Simulation summary

| compound | case | theory | remark | result |
|---|---|---|---|---|
| low-density amorphous InGaZnO4 (4.75 g/cm³) | In atom (bonded to 5 O at 2.07 to 2.24 Å), no defects, quench #7 | r2SCAN | such values missed their lab check, which had only other elements; a learned potential made the glass | nuclear quadrupole interaction constant C_Q(¹¹⁵In) -102 MHz; asymmetry η_Q of the quadrupole coupling tensor 0.82 |
| amorphous In2O3 | In atom (bonded to 5 O and 1 H; to 6 O without the defect; 2.31 Å from the defect) at an O vacancy holding one H (charge +1; as H on metal; the missing O was bonded to 3 In; nearest metals In at 2.2 Å, In at 2.2 Å, In at 2.3 Å, In at 3.8 Å and In at 3.8 Å) | r2SCAN | such values missed their lab check, which had only other elements; a learned potential made the glass | nuclear quadrupole interaction constant C_Q(¹¹⁵In) 293 MHz; asymmetry η_Q of the quadrupole coupling tensor 0.20 |
| amorphous InGaZnO_x (In/Ga/Zn molar ratio 10/1/1) | In atom (bonded to 6 O; 3.73 Å from the defect) at an O vacancy holding one H (charge +1; as H on metal; the missing O was bonded to 4 In; nearest metals In at 2.2 Å, In at 2.2 Å, In at 2.3 Å, In at 2.3 Å and In at 3.4 Å) | LAK on r2SCAN geometries | such values missed their lab check, which had only other elements; a learned potential made the glass | nuclear quadrupole interaction constant C_Q(¹¹⁵In) -218 MHz |
| amorphous In-Ga-Zn oxide (In:Ga:Zn = 3:1:2) | In atom (bonded to 5 O at 2.07 to 2.26 Å), defect-free, quenched sample 2 | LAK on r2SCAN geometries | such values missed their lab check, which had only other elements; a learned potential made the glass | nuclear quadrupole interaction constant C_Q(¹¹⁵In) 227 MHz |